DFT results

r2SCAN+rVV10 gives the reaction RuO4 → RuO3* + O* (dissociative adsorption) on Cu(111) clean surface (A = 0.88 nm² per surface cell) (remark: a structure isn't fully relaxed; the saddle covers only a later part of the step) a difference in zero-point energy between the transition state and the adsorbed state of -0.02 eV and a zero-point vibrational energy (ZPVE) correction to the TS energy, relative to the separated reactants of -0.05 eV.
HSE06 ΔSCF on r2SCAN geometries predicts that an In atom (with a share of the trapped electrons; neighbours O at 2.14, 2.14, 2.31 and 2.58 Å; H at 2.31 Å; nearest metal Zn at 2.60 Å; 2.27 Å from the defect) at an O vacancy holding one H (charge -1; as H on metal; the missing O was bonded to 1 In and 2 Ga; nearest metals Ga at 1.6 Å, In at 2.3 Å, Ga at 2.6 Å, Zn at 3.5 Å and Ga at 3.5 Å) in amorphous InGaZnO4 of low density (5.53 g/cm³) (remark: not checked against measurements; a learned potential made the glass; metals trap two of the electrons, and in HSE06 such forms are almost never as stable as charge +1; includes a lasting rearrangement of the glass; without the cell's charged background, about 0.2 eV higher per unit of positive charge) has an In 3d BE shift vs. mean In BE of the defect-free film of -0.51 eV.
PBE0-D3(BJ)/SMD//B3LYP-D4 gives the aqueous cleavage of the Ge-Sn bond of Ge(OH)3-SnH3 (a cluster model of GeSn) by HF2⁻ (3 further explicit waters, etchant at 1 mol/L, associative path) (remark: this method missed its lab check; the change with temperature is unreliable) a log10 of the per-bond transition state theory rate in s⁻¹ at 80 °C in 1 M etchant of -5.2.
PBEsol gives La₅Cu₄P₄O₄Cl₂ (I4/mmm) (r2SCAN-optimized geometry) a mean Fermi velocity v_F of 4.59 ×10⁵ m/s.
r2SCAN gives the chlorine-on-oxygen substitutional defect in amorphous indium-gallium-zinc oxide (In:Ga:Zn molar ratio of 1:3:6) (on the oxygen site formerly bound to gallium at 1.85 Å, zinc at 1.96 and 2.05 Å and indium at 2.63 Å) (remark: a learned potential made the glass; not checked against measurements; one site in one model) a reaction energy for filling the oxygen vacancy with ½Cl₂ (charge state 0 → +1, Fermi level at the CBM, negative if favorable) of -2.28 eV and a reaction energy for filling the oxygen vacancy with ½Cl₂ (charge state +2 → +1, Fermi level at the CBM, negative if favorable) of -1.87 eV.
r2SCAN+rVV10 gives a wurtzite-phase AlN (0001) layer between two grounded O-terminated IrO₂ (100) contacts (8 cation planes thick, rutile IrO2 strained to fit the film, single domain, planes counted from the interface that the polarization points away from) (remark: not checked against measurements; an electrode reconstructed; an interface reacted) an electronic density of states D(E_F) in cation layer 7 of 0.0020 per eV per cation and an electronic density of states D(E_F) in cation layer 8 of 0.0079 per eV per cation.
ωB97M-V//ωB97X-D3(BJ) predicts that the gas-phase dissociation Ru(CO)2(PMe3)⁻ → Ru(CO)2⁻ + PMe3 (remark: not checked against measurements) has a dissociation energy (T = 0 K) of 1.54 eV.
B3LYP-D4/C-PCM predicts that the third intermediate in the aqueous cleavage of the Si-N bond of Si(NH2)3-N(SiH3)2 (a cluster model of silicon nitride) by HF with acetic acid (3 further explicit waters, etchant at 1 mol/L, its parts already together, associative path; at this point: adduct) has a Si–N distance to the leaving group of 1.813 Å.